{"formula": "the reaction CH3N(CH2)NH2* → CH3N(CH)NH2* + H* on Ni(111)", "xc": "optB88-vdW//rev-vdW-DF2", "remark": "the same calculation in rev-vdW-DF2 missed its lab check", "forward activation barrier from the adsorbed reactant [eV]": 0.69}
{"formula": "freestanding Hf0.5Zr0.5O2 membrane with (112) faces and 8 cation layers, derived from the tetragonal P42/nmc polymorph", "case": "indexed on a 3.6 × 3.6 × 5.2 Å cell, Hf and Zr in alternate planes, with 4 H2O taken up on each face per 37 Å² cell", "xc": "one-shot HSE06 on r²SCAN+rVV10 orbitals and geometries", "remark": "the same calculation in r2SCAN+rVV10 missed its lab check; it may have no barrier to the lower form; only metastable", "surface energy (mean of both faces, relative to the crystal and free H2O at 0 K) [J/m^2]": -0.40}
{"formula": "amorphous In-Ga-Zn oxide (In:Ga:Zn = 2:1:1)", "case": "O atom (bonded to 3 In and 1 Zn at 2.02 to 2.52 Å), defect-free, quenched sample 2", "xc": "LAK on r²SCAN geometries", "remark": "such values missed their lab check; a learned potential made the glass", "C_Q(¹⁷O) [MHz]": 3.01}
{"formula": "InCl2(NC4H8) → InCl2 + NC4H8 (gas phase)", "case": "ligand: pyrrolidino", "xc": "ωB97M-V//ωB97X-D3(BJ)", "remark": "not checked against measurements", "dissociation energy at 0 K [eV]": 2.32}
{"formula": "β-silicon nitride", "sg": "P6_3/m, No. 176", "case": "carbon-boron pair (C_Si–B_Si), charge +1, spin 1, about Cs symmetry, nucleus: Si with 4 N at 1.70 to 1.81 Å, 1.81 Å from the atom with the most spin", "xc": "PBEsol on HSE06 geometries", "net unpaired spin inside the atomic Voronoi polyhedron [electrons]": 0.012}
{"formula": "an isolated pair of neutral F and Sn atoms", "case": "lowest electronic state found, head-on collision, by centre-of-mass energy", "xc": "scalar-relativistic ωB97M-V", "remark": "not checked against measurements", "turning-point distance for a collision energy of 1 eV [Å]": 1.472, "turning-point distance for a collision energy of 3 eV [Å]": 1.427, "turning-point distance for a collision energy of 10 eV [Å]": 1.320, "turning-point distance for a collision energy of 30 eV [Å]": 1.164, "turning-point distance for a collision energy of 100 eV [Å]": 0.936, "turning-point distance for a collision energy of 300 eV [Å]": 0.699}
{"formula": "hydrogen-covered GaN(0001)", "case": "reaction H* + H* → H2(g) (recombinative desorption) at two neighbouring top atoms (Al-H and Ga-H), H on three top atoms in four, 1.05 nm² cell", "xc": "r²SCAN+rVV10", "ZPVE correction to the activation barrier [eV]": -0.03, "ZPE correction to the reaction energy, with separated products as the final state [eV]": -0.14}
{"formula": "CHC(O)NC* → CNCO* + CH* on Ru(10-15)", "xc": "harmonic transition-state theory on r²SCAN+rVV10//rev-vdW-DF2", "remark": "the same calculation in rev-vdW-DF2 missed its lab check on barriers", "log10 of the forward rate coefficient in s⁻¹ at 200 °C": 5.6, "log10 of the forward rate coefficient in s⁻¹ at 300 °C": 6.9, "log10 of the forward rate coefficient in s⁻¹ at 400 °C": 7.8, "log10(k_rev/s⁻¹) at 300 °C, per site at unit coverages": 1.5}
{"formula": "cassiterite (stannic oxide)", "case": "tantalum replacing tin (Ta_Sn), charge +1, atom: Sn with 6 O at 2.04 to 2.12 Å, 3.2 Å from the defect", "xc": "PBEsol ΔSCF on r²SCAN geometries", "remark": "such values missed their lab check, which had only other elements", "Sn 3d core-electron binding energy shift (ΔCEBE) relative to the pristine lattice [eV]": 0.49}
{"formula": "the bcc Mo(110) / Al3-terminated C15 Al2La(111) junction", "case": "listed from the bottom up, matched at 12:3 surface cells, strained by up to 2.7%, close-packed rows parallel", "xc": "r²SCAN + Landauer transport", "remark": "this method missed its lab check on sharp joins of pure metals; an idealized interface", "specific resistance (resistance × area) [fΩ m²]": 2.76, "R̄ (incident from bottom Mo) [%]": 79.4, "mean electron reflection probability for incidence from the upper Al2La [%]": 49.2, "Landauer G/A [×10¹⁵ S/m²]": 0.2330}
{"formula": "an O vacancy with added N near the interface of amorphous SiO2 on amorphous InGaZnO4 (model 2)", "case": "1.8 Å into the amorphous SiO2 from interface 2", "xc": "DFT-HSE06", "remark": "one site in one model; not checked against measurements", "passivation reaction energy referenced to N2 molecules, with the Fermi level at mid-gap of amorphous InGaZnO4 (negative = exothermic) [eV]": 3.36, "reaction energy of passivation by NH3 with release of 3/2 H2, Fermi level at midgap of amorphous InGaZnO4 (negative = exothermic) [eV]": 4.47}
{"formula": "monoclinic HfO2(001) film on an amorphous SiO2 substrate", "case": "mean line of the regular O atoms inside the monoclinic HfO2 in a stack", "xc": "PBEsol on HSE06 geometries", "remark": "one small model of the interface", "standard deviation of the initial-state O 1s core-level shift across atoms [eV]": 0.21}
{"formula": "zinc-blende SiGe", "case": "nitrogen replacing silicon (N_Si), an ordered alloy, in its lowest form at each charge", "xc": "DFT-r2SCAN", "remark": "not checked against measurements", "(+1/0) donor level above the valence band [eV]": 0.21, "rate of change with pressure of E_T − E_V for the (+1/0) level [meV/GPa]": 2, "pressure coefficient of E_C − ε(+1/0) [meV/GPa]": -20}
{"formula": "HfO2 in space group Pca2₁ (No. 29)", "case": "(101) film at -2% biaxial strain, uniform polarization reversal with oxygen crossing the cation planes, through Pbcm", "xc": "HSE06 on r²SCAN+rVV10 geometries", "computed band gap (at the transition state) [eV]": 5.97}
{"formula": "alpha-aluminium oxide", "sg": "R-3c, No. 167", "case": "nitrogen replacing oxygen (N_O), charge -1, no free-carrier scattering, 1e20 defects/cm³, averaged over directions", "xc": "PBEsol (partly with r²SCAN force constants) + T-matrix and Boltzmann transport", "remark": "the same calculation in r2SCAN missed its lab check on dopants that give free carriers", "κ_lat at room temperature with the defects modeled as pure mass disorder [W m⁻¹ K⁻¹]": 36.4}
{"formula": "amorphous In-Ga-Zn oxide (In:Ga:Zn = 1:2:1)", "case": "O atom (neighbours In at 2.05 Å (which has 5 O), In at 2.11 Å (5 O), In at 2.14 Å (4 O); 3.02 Å from the defect) at an O vacancy (charge 0; the missing O was bonded to 1 In and 2 Ga; nearest metals In at 1.6 Å, Ga at 1.7 Å, Ga at 2.9 Å, In at 3.1 Å and Zn at 3.4 Å)", "xc": "r²SCAN with half a core hole", "remark": "such values missed their lab check; a learned potential made the glass; includes a lasting rearrangement of the glass", "ΔE_onset (O K-edge XAS, relative to the same atom without the defect) [eV]": -0.54, "O K-edge absorption centroid shift relative to the same atom without the defect [eV]": 0.10}